Simulation summary

The (110) surface plane of tetragonal Sc2CN (P4/mmm) (9.2 Å thick film) was studied in r²SCAN, where its work function φ equals 4.20 eV.

Within GGA-PBEsol, the (010) surface plane of scotlandite (PbSO3) (8.0 Å thick film) is found to have an ionization potential of 6.03 eV.

Within GGA-PBE, the (110) surface plane of tetragonal ordered InTe0.5Se0.5 (P4/mmm) (6.1 Å thick film) is found to have a work function φ of 4.52 eV.

Within GGA-PBE, Ga3PAsSb (P3m1) is found to have a volume per atom of 24.8 Å^3/atom.

Within GGA-PBEsol, galena (PbS) (remark: doubtful: it includes the strain energy of another functional's geometry) is found to have an E_form of -0.54 eV/atom. Experimentally, it has a formation enthalpy of -100 kJ/mol, or -0.518 eV/atom (298 K).

Within r²SCAN, orthorhombic YAl4 (Imma) is found to have an average DOS within approximately ±0.4 eV of the Fermi level of 0.276 states/eV per atom.

The (100) surface plane of tetragonal YSc2InN4 (I-4m2) (4.6 Å thick film) was studied in GGA-PBE (remark: doubtful: it includes the strain energy of another functional's geometry), where its specific surface energy equals 0.81 J/m^2.

N_O (next to 1 Cd and 3 Zn) in trigonal ordered Cd0.5Zn0.5O (P3m1) (1 of 18 replaced) was studied in PBE+D3(BJ), where its net μ_spin per cell equals 0.916 Bohr magnetons and its largest local magnetic moment (spin contribution) equals 0.410 Bohr magnetons.

cubic Mg4SnSiO8 (F-43m) was studied in PBE+D3, where its E_form equals -2.56 eV/atom.

C_N (site 1 of 8) in monoclinic ordered Ge0.5Si2.5N4 (Pm) (12.5% C substitution) was studied in DFT-LDA, where its calculated largest gap near E_F equals 2.285 eV and its calculated HOMO-LUMO energy gap ΔE_HL equals 0.000 eV.

The (100) surface plane of tetragonal SrSi2 (6.6 Å thick film) was studied in r²SCAN (remark: doubtful: it includes the strain energy of another functional's geometry), where its specific surface energy equals 0.90 J/m^2.

A sheet of Fe4Se3S was studied in GGA-PBE (remark: doubtful), where its E_form equals -0.34 eV/atom.

The (110) surface of Heusler LiAg2Sn (Fm-3m) (4.6 Å film) was studied in GGA-PBE (remark: doubtful: it includes the strain energy of another functional's geometry), where its specific surface energy equals 0.57 J/m^2.

A neutral O vacancy (next to 2 Zr) in ZrNbO4 (P-4m2) (24-atom cell, from the pure elements) was studied in GGA-PBE, where its formation energy equals 4.87 eV.

Within GGA-PBEsol, V_Al^{0} in fluorite-type Al2Cu (simulation box of 48 atoms) (remark: doubtful) is found to have an average DOS within approximately ±0.4 eV of the Fermi level of 0.337 states/eV per atom.

Within GGA-PBE, the (11-20) surface plane of hexagonal ordered Zr0.5Ti0.5N (P-6m2) (4.6 Å thick film) is found to have a work function φ of 3.48 eV.

Within GGA-PBE, the (11-20) surface of InAlPSb (R3m) (8.4 Å film) is found to have a calculated minimum direct band gap of 1.064 eV.

A sheet of HfSe2 was studied in GGA-PBEsol, where its ionization potential equals 5.46 eV.

Within GGA-PBE, trigonal GaAs (P-3m1) is found to have an a-axis lattice constant of 3.764 Å and a length of lattice vector c of 6.472 Å.

The (11-20) surface plane of rhombohedral InPb (R-3m) (3.5 Å thick film) was studied in PET-MAD-S 1.6 (machine-learned potential), where its specific surface energy equals 0.41 J/m^2.

Within DFT-LDA, P_As (site 1 of 2) in orthorhombic ordered Cu2Sb0.25As0.75 (Amm2) (1 of 6 replaced) is found to have an average DOS within approximately ±0.4 eV of the Fermi level of 0.314 states/eV per atom.

Within GGA-PBE, V_S^{0} in tetragonal ordered ZnS0.8Se0.2 (I-4) (30-atom simulation cell, with respect to the elemental phases) is found to have a formation energy of 3.52 eV.

Within SCAN, the (11-20) surface of Mg2AsCl (R3m) (6.5 Å film) is found to have an ionization potential of 4.73 eV.

monoclinic PtPdSe4 (P2_1/c) was studied in GGA-PBEsol, where its calculated HOMO-LUMO energy gap ΔE_HL equals 0.016 eV.